Computed values

MgZr2Ti (P4/mmm, #123), (1 1 0) slab, 8.5 Å thick film | DFT-PBEsol | work function Φ 3.73 eV
Pd2Sn (P-62m, #189), (10-10) slab, 19.2 Å thick film | DFT-r2SCAN | work function Φ 4.62 eV
Mn2CoZn (F-43m, #216) | TASK | magnetic moment per atom 2.08 μB/atom
Y2Ir3Ga (P63/mmc) | DFT-HSE06 | density of states within about 0.4 eV of the Fermi energy 0.441 states/eV per atom
Nb3Ni5Sb5 (C2, #5) | DFT-HSE06 (remark: doubtful) | CBM effective mass 0.91 m_0
Zr3Rh2PdAl3 (P-62m) | MACE-MPA-0 (machine-learned potential) | lowest optical phonon frequency at Γ (imaginary shown as negative) 99.68 cm^-1
Ge3N4 (I41/amd, #141), point defect Nb(Ge) (4-fold site), 1 in every 12 substituted | DFT-r2SCAN (remark: doubtful: the moment doesn't fit the electron count, so bands are partly filled on this k-mesh) | net spin magnetisation per cell 0.836 μB | maximum local spin moment 0.562 μB
Nb2Mo2S7Se (P3m1) | TM | density of states within about 0.4 eV of the Fermi energy 0.364 states/eV per atom